[r2SCAN+rVV10] anatase TiO2(001) ALD starting surface with 4.7 terminal hydroxyls (OH) per nm², reaction O-H* + AlMe3 → O-AlMe2* + CH4 (first ligand exchange), 1.28 nm² cell: Bader atomic charge Q(H) of the reacting atom in the transition-state structure = 0.53 e, Bader atomic charge Q(Al) of the reacting atom in the transition-state structure = 2.43 e, Bader atomic charge Q(C) of the reacting atom in the transition-state structure = -0.69 e